{"compound": "Cu2CdSiTeS3", "space_group": "Cm, No. 8", "system": "neutral tellurium monovacancy", "method": "r²SCAN", "change of the net moment by a vacancy [μB]": 0.00}
{"compound": "SrIrIn2", "space_group": "Cmcm, No. 63", "system": "neutral indium monovacancy", "method": "r²SCAN", "change of the net moment by a vacancy [μB]": 0.00}
{"compound": "Ra3Ru2O7", "space_group": "I4/mmm, No. 139", "system": "neutral oxygen monovacancy", "method": "r²SCAN", "change of the net moment by a vacancy [μB]": 1.37}
{"compound": "TaNiGe", "space_group": "Pnma, No. 62", "system": "neutral tantalum monovacancy", "method": "r²SCAN", "change of the net moment by a vacancy [μB]": 0.00}
{"compound": "La2AlCrO6", "space_group": "P21/c, No. 14", "system": "neutral oxygen monovacancy", "method": "r²SCAN", "change of the net moment by a vacancy [μB]": 0.00}
{"compound": "Mg3Ga2Se6", "space_group": "P1", "system": "neutral Mg vacancy", "method": "r2SCAN+rVV10", "change of the net moment by a vacancy [μB]": 0.00}
{"compound": "Cr2Rh3", "space_group": "Cmcm", "system": "neutral Rh vacancy", "method": "r2SCAN+rVV10", "change of the net moment by a vacancy [μB]": 0.01}
{"compound": "Ag2CuTaTe4", "space_group": "P-42m, No. 111", "system": "neutral tellurium monovacancy", "method": "r2SCAN+rVV10", "change of the net moment by a vacancy [μB]": 0.00}
{"compound": "double perovskite NaLa2RuO6", "system": "neutral oxygen monovacancy", "method": "r²SCAN", "change of the net moment by a vacancy [μB]": 1.98}
{"compound": "Pb5TeS4", "space_group": "R-3m, No. 166", "system": "neutral lead monovacancy", "method": "r2SCAN+rVV10", "change of the net moment by a vacancy [μB]": 0.00}
{"compound": "MnIr2", "space_group": "Cm, No. 8", "system": "neutral manganese monovacancy", "method": "r²SCAN", "change of the net moment by a vacancy [μB]": 4.12}
{"compound": "GaRuO4", "space_group": "Cmmm, No. 65", "system": "neutral oxygen monovacancy", "method": "r²SCAN", "change of the net moment by a vacancy [μB]": 0.23}
{"compound": "MgCd3S4", "space_group": "P-4m2, No. 115", "system": "neutral sulfur monovacancy", "method": "r²SCAN", "change of the net moment by a vacancy [μB]": 0.00}
{"compound": "double perovskite Ca2FeSbO6", "system": "neutral oxygen monovacancy", "method": "r2SCAN+U", "change of the net moment by a vacancy [μB]": 0.00}
{"compound": "CuCd2InSe4", "space_group": "I-42m, No. 121", "system": "neutral cadmium monovacancy", "method": "r²SCAN", "change of the net moment by a vacancy [μB]": 0.00}
{"compound": "K2Pd3S4", "space_group": "Fddd, No. 70", "system": "neutral palladium monovacancy", "method": "r2SCAN+rVV10", "change of the net moment by a vacancy [μB]": 0.00}
{"compound": "NaCaLaRuO6", "space_group": "Pc, No. 7", "system": "neutral oxygen monovacancy", "method": "r²SCAN", "change of the net moment by a vacancy [μB]": 2}
{"compound": "AgCuGa2O4", "space_group": "P-6m2, No. 187", "system": "neutral oxygen monovacancy", "method": "r²SCAN", "change of the net moment by a vacancy [μB]": 0.00}
{"compound": "CaSc5Pd6", "space_group": "P4/mmm, No. 123", "system": "neutral palladium monovacancy", "method": "r²SCAN", "change of the net moment by a vacancy [μB]": 0.00}
{"compound": "Li4Cu3Ni3Te2O16", "space_group": "Cm, No. 8", "system": "neutral oxygen monovacancy", "method": "r²SCAN", "change of the net moment by a vacancy [μB]": -0.06}
{"compound": "InNb3O9", "space_group": "P21, No. 4", "system": "neutral oxygen monovacancy", "method": "r²SCAN", "change of the net moment by a vacancy [μB]": 0.00}
{"compound": "YFeGa", "space_group": "Imma, No. 74", "system": "neutral yttrium monovacancy", "method": "r²SCAN", "change of the net moment by a vacancy [μB]": 0.20}
{"compound": "AgPbSbS3", "space_group": "P21/c", "system": "neutral S vacancy", "method": "r²SCAN", "change of the net moment by a vacancy [μB]": 0.00}
{"compound": "Cu2CdSiTeSe3", "space_group": "Cm, No. 8", "system": "neutral selenium monovacancy", "method": "r2SCAN+rVV10", "change of the net moment by a vacancy [μB]": 0.00}
{"compound": "IrWO6", "space_group": "P21/c", "system": "neutral O vacancy", "method": "r²SCAN", "change of the net moment by a vacancy [μB]": 0.68}
{"compound": "Hf2Si", "space_group": "I4/mcm, No. 140", "system": "neutral hafnium monovacancy", "method": "r²SCAN", "change of the net moment by a vacancy [μB]": 0.00}
{"compound": "La2Pt4AlSi3", "space_group": "P-4m2", "system": "neutral La vacancy", "method": "r²SCAN", "change of the net moment by a vacancy [μB]": 0.00}
{"compound": "VMo3O6", "space_group": "R3, No. 146", "system": "neutral oxygen monovacancy", "method": "r2SCAN+U", "change of the net moment by a vacancy [μB]": 0.00}
{"compound": "LiMgPdSn-type VFeCoSi", "system": "neutral cobalt monovacancy", "method": "r²SCAN", "change of the net moment by a vacancy [μB]": -2.87}
{"compound": "Ge2Te3", "space_group": "P-1, No. 2", "system": "neutral germanium monovacancy", "method": "r2SCAN+rVV10", "change of the net moment by a vacancy [μB]": 0.00}
{"compound": "CaPdO2", "space_group": "C2/m", "system": "neutral O vacancy", "method": "r²SCAN", "change of the net moment by a vacancy [μB]": 0.00}
{"compound": "Ac2RuO6", "space_group": "P21/c, No. 14", "system": "neutral oxygen monovacancy", "method": "r²SCAN", "change of the net moment by a vacancy [μB]": 2}